Calculated properties

the reaction Rh(EtCp)(chd)* → Rh(cyclo[CH2CHCHCHCHCH])(EtCp)* + H* on Rh(111) precovered with 10.2 H per nm² (1.57 nm² cell, chd: 1,3-cyclohexadiene) was studied in optB88-vdW//rev-vdW-DF2 (remark: the same calculation in rev-vdW-DF2 missed its lab check on clean surfaces' barriers; any barrier to entering the layer is left out), where its energy of the transition state relative to the gas-phase reactant equals -0.62 eV.
Within r2SCAN+rVV10 on rescaled r2SCAN geometries, the point defect B_i in Pd2Si (palladium silicide) (space group P-62m, No. 189) (most stable site, B taken from α-rhombohedral B) (remark: not checked against measurements) is found to have a solution energy (without zero-point energy) of 1.00 eV.
Within PBE0-D3(BJ)/SMD//B3LYP-D4, acid hydrolysis of the Si–O bond in the SiO2 cluster model SiF3-OSi(OH)3 by aqueous H3O⁺ (1 further explicit water, etchant at 1 mol/L, associative path) (remark: this method missed its lab check; with so few waters the separated reactants lie too high, so the etchant seems too reactive) is found to have a Gibbs energy of the product complex relative to the separated reactants (25 °C) of 50.6 kJ/mol.
Within G0W0@ωB97X-D3(BJ)//ωB97X-D3(BJ), gaseous Ni(CO)3(PMe3) (name: tricarbonyl(trimethylphosphine)nickel) (remark: not checked against measurements) is found to have a binding energy of occupied level 1 (counted from the highest, with levels of like energy grouped) of 7.5 eV, a binding energy of occupied level 2 (counted from the highest, with levels of like energy grouped) of 7.7 eV, a binding energy of occupied level 3 (counted from the highest, with levels of like energy grouped) of 8.6 eV, a binding energy of occupied level 4 (counted from the highest, with levels of like energy grouped) of 10.4 eV, a binding energy of occupied level 5 (counted from the highest, with levels of like energy grouped) of 12.3 eV and a binding energy of occupied level 6 (counted from the highest, with levels of like energy grouped) of 14.1 eV.
the reaction Ni(EtCp)2* → Ni(EtCp)* + (EtCp)* on Al/Ni-terminated NiAl(110) precovered with 12.2 Al per nm² (1.64 nm² cell) was studied in r2SCAN+rVV10//rev-vdW-DF2 (remark: the same calculation in rev-vdW-DF2 missed its lab check on clean surfaces' barriers; DFT didn't follow the whole path), where its activation barrier from the adsorbed reactant equals 0.68 eV and its energy of the transition state relative to the gas-phase reactant equals -0.69 eV.
The point defect In_La in cubic lanthanum oxide (on the 8a site with 6 O neighbours at a mean 2.45 Å) was studied in DD-RSH-CAM (remark: the carriers may be the host's own; a charge may not be stable), where its highest stable charge equals 2 e.
Within r2SCAN+rVV10, the reaction Sn-O-H* + ZrCl4 → Sn-O-ZrCl3* + HCl (next cycle's ligand exchange; following O-H* + SnCl4 → O-SnCl3* + HCl and then O-SnCl3* + H2O → O-SnCl2(OH)* + HCl and then O-SnCl2(OH)* + H2O → O-SnCl(OH)2* + HCl and then O-SnCl(OH)2* + H2O → O-Sn(OH)3* + HCl; the grafted Sn is bonded to one O and one OH of the surface) on α-cristobalite SiO2(101) with 4.9 single silanols per nm² (1.63 nm² cell) (remark: the starting surface has a lower form) is found to have a highest occupied level of the slab (after the step, with any gaseous product gone, relative to vacuum) of -8.15 eV, a lowest unoccupied level of the slab (after the step, with any gaseous product gone, relative to vacuum) of -3.69 eV and a change in the cell's outward dipole (after the step, with any gaseous product gone, from the surface before the step) of -0.68 e Å.
Within r²SCAN, the point defect Zr_W in WC (tungsten carbide) (space group P-6m2, No. 187) (rich limits set by the pure elements or spontaneous vacancies, ignoring other compounds) (remark: not checked against measurements; may not be converged with the cell's size) is found to have a solution energy (W-rich, Zr from bulk Zr) of 1.08 eV and a solution energy (C-rich, Zr from bulk Zr) of 0.62 eV.
the Al-terminated γ-TiAl(110) surface with one topmost-layer Al atom replaced by Ir (indices of the four-atom cell) was studied in r2SCAN+rVV10 on rescaled rev-vdW-DF2 geometries (remark: the same calculation in rev-vdW-DF2 missed its lab check on pure metals; the slab may have a lower magnetic state), where its substitution energy (Ir taken from solid Ir, Al returned to solid Al) equals -0.55 eV and its segregation energy (from the like site 5.5 Å deep, negative if this site is favored) equals 0.47 eV.
*CH3CH2OH → *CH3CH2O + *H on CH3*-precovered Ru(0001), 5.9 CH3* nm⁻² (1.02 nm² cell) was studied in rev-vdW-DF2 (remark: this method missed its lab check on clean surfaces' barriers), where its activation barrier from the adsorbed reactant equals 0.68 eV and its reverse activation barrier from the separately adsorbed products equals 1.37 eV.
Re on Mo's site in MoN (space group Pnma) (rich limits set by the pure elements or spontaneous vacancies, ignoring other compounds) was studied in optB86b-vdW on r2SCAN geometries (remark: not checked against measurements; the perfect host can distort, which makes this less sure), where its solution energy (Mo-rich, Re from bulk Re) equals 1.37 eV and its solution energy (N-rich, Re from bulk Re) equals 0.29 eV.
A Zn atom (bonded to 3 O; to 4 O without the defect; 1.86 Å from the defect) at an O vacancy (charge +2; the missing O was bonded to 4 Zn; nearest metals Zn at 1.6 Å, Zn at 1.9 Å, Zn at 2.2 Å, Zn at 2.5 Å and Zn at 3.1 Å) in amorphous Ga-Zn oxide (Ga:Zn = 1:5) was studied in HSE06 on r2SCAN geometries (remark: such values missed their lab check; a learned potential made the glass; includes a lasting rearrangement of the glass), where its quadrupole coupling C_Q of ⁶⁷Zn equals 45.3 MHz.
Within HSE, N on O's site with added H near the interface of amorphous Al2O3 on amorphous In3GaZn2O8 (0.1 Å into the amorphous In3GaZn2O8 from interface 1) (remark: one site in one model; includes a wider rearrangement of the stack; its depth differs with its charge; the passivant doesn't stay bonded at the defect; an unsure charge correction; not checked against measurements) is found to have a binding energy (positive if bound) relative to a free H atom (Fermi level at the VBM of amorphous In3GaZn2O8) of 4.70 eV.
Within GGA-PBEsol, the band of the antisymmetric C-H stretch of CH3 bonded to Sn (4 modes per cell) at the reacting site after the step O-SnMe3* + H2O → O-SnMe2(OH)* + CH4 (earlier: SnMe4 binds at O-H and loses Me as CH4) on OH-terminated amorphous InGaZnO4 (6.9 OH nm⁻²) (1.2 nm² cell) (remark: one small patch, and a learned potential made the glass; another conformer than in r2SCAN+rVV10; the product may have lower forms) is found to have a mean length of the stretching bonds of 1.101 Å.
C on O's site in MgO (space group Fm-3m) (net spin 1 μB at charge +5 and 0 μB at charge +4) was studied in HISS (remark: it has rearranged away from the named sites; one charge is never the lowest (negative U); an unsure charge correction; such values missed their lab check), where its relaxation energy (charge +5, from the geometry of charge +4) equals 1.85 eV, its Huang Rhys factor (charge +5, from the geometry of charge +4) equals 23, its effective phonon energy (charge +5, along the +5/+4 configuration coordinate) equals 78 meV, its relaxation energy (charge +4, from the geometry of charge +5) equals 1.89 eV, its Huang Rhys factor (charge +4, from the geometry of charge +5) equals 23 and its effective phonon energy (charge +4, along the +5/+4 configuration coordinate) equals 81 meV.
Within PBEsol on rescaled r2SCAN geometries, a freestanding (001) thin film (t = 1.14 nm) of TaP (tantalum phosphide) (space group I41md, No. 109) (8 atomic layers, unlike faces with the top one Ta-terminated, with 9 Cl atoms/nm² adsorbed in an ordered layer on the top face) (remark: this method missed its lab check on elements' work functions) is found to have a work function (mean of the top and bottom faces) of 5.20 eV.
Within DD-PBE0 on HSE06 geometries, the Hf_Al-B_Al complex in 2H-aluminum nitride (charge 0, spin 1/2, about C1 symmetry, nucleus: Al with 4 N at 1.88 to 1.95 Å, 2.87 Å from the atom with the most spin) is found to have a net spin on the atom (in its Voronoi cell) of 0.097 electrons.
The etch step (*N)2(*NH)GeF + HF(g) + H2O(g) → (*N)2GeF2···*NH2 + H2O(g) (HF adding across the Ge-N back bond (to *NH), with H2O as the proton's relay; Ge in place of the reacting Si atom) on β-Si3N4(0001) with 6.0 NH2 and 6.0 NH per nm² (1.50 nm² cell) was studied in rev-vdW-DF2//r2SCAN+rVV10 (remark: r2SCAN+rVV10 missed its lab check on barriers; a proton is already shared or passed in the adsorbed state), where its activation barrier (from the adsorbed state) equals 1.18 eV and its overall barrier (largest rise from any state to a later one, desorption included) equals 1.23 eV.
Within HSE, the point defect Co_Si in zincblende Si0.5Ge0.5 (an ordered alloy, charge -2, spin 3/2, about Td symmetry, nucleus: Si with 4 Ge at 2.40 to 2.41 Å, 5.53 Å from the atom with the most spin, mean of 6 alike) (remark: the isotropic part lacks core polarization) is found to have an isotropic ²⁹Si hyperfine coupling a of -0.43 MHz and an axial ²⁹Si hyperfine coupling b (A∥ = a + 2b) of -0.09 MHz.
Within HSE06 on r2SCAN+rVV10 geometries, (La, V) co-doped monoclinic HfO2 (P21/c) with 9.38% La and 9.38% V on the cation sites (stress-free, one quasi-random Hf26La3V3O64 cell) (remark: not checked against measurements; the polar phase is strongly distorted) is found to have a highest filled level relative to the polar Pca21 phase's (aligned at the anions) of 0.02 eV and a lowest empty level relative to the polar Pca21 phase's (aligned at the anions) of -0.08 eV.
The band of the O-H stretch of weakly hydrogen-bonded OH bonded to two Hf (one mode per cell) at the reacting site after the step O-H* + MoO2Cl2 → O-MoO2Cl* + HCl on hydroxylated m-HfO2(001) surface at a bridging OH coverage of 7.6 nm⁻² (1.1 nm² cell) was studied in rev-vdW-DF2 (remark: not checked against measurements; the product may have lower forms), where its infrared intensity (per cell, field normal to the surface) equals 33 km/mol.
A knocked-on sulfur atom in WS2 (tungsten disulfide) (2H polytype, bonded to 3 W, 168-atom cell at 0 K, at r2SCAN+rVV10's lattice, kicked about 3° off [11-20], 47° from pointing at a bonded neighbour, on a line that passes 0.2 Å from the S atom 3.2 Å ahead, one trajectory after a recoil of 24.8 eV) was studied in r2SCAN molecular dynamics, where its kinetic energy of the struck atom (at 3.71 fs) equals 23.44 eV, its kinetic energy of the struck atom (at 5.62 fs) equals 21.77 eV, its kinetic energy of the struck atom (at 8.64 fs) equals 18.51 eV, its kinetic energy of the struck atom (at 11.93 fs) equals 15.58 eV, its kinetic energy of the struck atom (at 18.27 fs) equals 8.71 eV and its kinetic energy of the struck atom (at 26.46 fs) equals 6.81 eV.
Within LAK on r2SCAN geometries, wz-CdS (P6_3mc) with 1.39% Ga substitution on the Cd sublattice, 2.8×10²⁰ cm⁻³ (periodic array of neutral dopants, at the undoped r2SCAN+rVV10 lattice, no spin-orbit coupling) (remark: not checked against measurements) is found to have a Fermi level above the conduction band edge of 0.619 eV.
Si–Ge bond oxidation by aqueous H2O2/HCl in the Si(GeH3)2(OH)-GeH3 cluster model of SiGe (3 further explicit waters, etchant at 1 mol/L, its parts already together, multistep oxidation) was studied in PBE0-D3(BJ)/SMD//B3LYP-D4 (remark: this method missed its lab check; in ωB97M-V/SMD it lies below a neighboring minimum, so is no barrier from that side), where its Gibbs energy of the first transition state relative to the separated reactants (Si-O forms and H transfer, 25 °C) equals 58.4 kJ/mol.